Computed values

Calculations on Tl2ZrBr6 (space group C2/m, no. 12) with PET-OMat-S (machine-learned potential) yield a formation enthalpy of -1.36 eV/atom.

Calculations on Ca2IrO4 (space group Cmmm, no. 65) with hybrid DFT (HSE06) (remark: doubtful: it includes the strain energy of another functional's geometry) yield a formation enthalpy of -2.05 eV/atom.

Calculations on MgHfIr2 (space group Fm-3m, no. 225) with r2SCAN-L yield a formation enthalpy of -0.90 eV/atom.

Calculations on W3RuIr2 (space group P4/mmm) with vdW-DF-C09 (remark: doubtful: it includes the strain energy of another functional's geometry) yield a formation enthalpy of -0.18 eV/atom.

With hybrid DFT (HSE06), we obtain for Cr3Pd2 (space group I4/mmm) (remark: doubtful: it includes the strain energy of another functional's geometry) a formation enthalpy of 0.75 eV/atom.

With SevenNet-0 (machine-learned potential), we obtain for Pd8Cu2In (space group C2/m) a formation enthalpy of -0.19 eV/atom.

With r2SCAN+SOC, we obtain for MgLaAgIn (space group F-43m) a formation enthalpy of -0.41 eV/atom.

Calculations on TaRhSi (space group Pnma, no. 62) with hybrid DFT (HSE06) (remark: doubtful: it includes the strain energy of another functional's geometry) yield a formation enthalpy of -1.04 eV/atom.

Calculations on magnesium orthogermanate (space group Imma, no. 74) with SevenNet-l3i5 (machine-learned potential) yield a formation enthalpy of -2.30 eV/atom.

With DFT (PBEsol), we obtain for Ag5AuSn2 (space group Amm2, no. 38) a formation enthalpy of 0.00 eV/atom.

Calculations on Sr6Cu5AgZn6 (space group P-6, no. 174) with DFT (PBEsol) yield a formation enthalpy of -0.07 eV/atom.

With DFT (r2SCAN), we obtain for Cs2LiSb (space group Cmcm, no. 63) a formation enthalpy of -0.63 eV/atom.